Computed values

According to DFT-r2SCAN, 6H-perovskite Ba3Ir2O9Sm has an electric field gradient Vzz at Ir of 31.6 ×10²¹ V/m², a quadrupole asymmetry parameter for iridium of 0.00, an Ir quadrupolar coupling magnitude of 623 MHz and a highest ν_NQR(Ir) of 312 MHz. At the DFT-r2SCAN level, CuMg9O10 (C2/m) shows a Curie-Weiss temperature θCW of 7.0 K and a slowest magnon speed of 0.15 km s⁻¹. According to DFT-HSE06, Al on Si's site next to C on O's site in α-quartz SiO2 (P3221) (remark: Al_Si–C_O(0) is lower with its parts further apart) has a binding energy of the complex (positive means attraction) for Al_Si^- + C_O^+ ⇌ (Al_Si–C_O)^0 of 1.57 eV. At the DFT-r2SCAN level, AuSb3Zr2 (P-4m2) shows an electric field gradient Vzz at Au of 20.5 ×10²¹ V/m² and a quadrupole asymmetry parameter for gold of 0.00. At the DFT-r2SCAN level, YPt2GeSi (P4/nmm) shows an electric field gradient Vzz at Si of -2.08 ×10²¹ V/m². According to r²SCAN with HSE06 band edges, Cs on the Ba site in Ba2CsO10Ta3 (P4/mmm) (in the growth that favours it most) has a ΔHf (EF = E_VBM + Eg/2) of 1.51 eV. According to r²SCAN+rVV10, Fr3Rb2AuSb2 (R-3m) has an Au quadrupolar coupling magnitude of 676 MHz and a highest ν_NQR(Au) of 338 MHz. At the r²SCAN+rVV10 level, AsBa4 (Cm) shows an electric field gradient Vzz at As of -4.50 ×10²¹ V/m², a quadrupole asymmetry parameter for arsenic of 0.67, an As quadrupolar coupling magnitude of 33.9 MHz and a highest ν_NQR(As) of 18.2 MHz. According to DFT-r2SCAN, Sr3La(CN2)2F5 (Cm) has a u_rms(C) along a at 298 K of 0.105 Å, a u_rms(C) along b at 298 K of 0.096 Å, a root-mean-square displacement of carbon along the c axis at 298 K of 0.096 Å, a u_rms(N) along a at 298 K of 0.134 Å, a u_rms(N) along b at 298 K of 0.115 Å and a root-mean-square displacement of nitrogen along the c axis at 298 K of 0.123 Å. According to DFT-r2SCAN, Au2MgPt (I-4m2) has an electric field gradient Vzz at Pt of 11.0 ×10²¹ V/m² and a quadrupole asymmetry parameter for platinum of 0.00. According to DFT-r2SCAN, GaSr2 (Cmcm) has a plasma frequency ωp of 1.92 eV, an rms band velocity at the Fermi level of 2.60 ×10⁵ m/s, a figure of merit ρ0λ of 37.0 ×10⁻¹⁶ Ω m², a lowest Drude plasma frequency of 1.63 eV, an ωp,max of 2.10 eV and an electrical resistivity times electron mean free path (ρ·λ) for transport along the best axis of 31.5 ×10⁻¹⁶ Ω m². At the DFT-r2SCAN level, FeNi2AuN (P4/mmm) shows an elastic stiffness constant C66 of 73.8 GPa.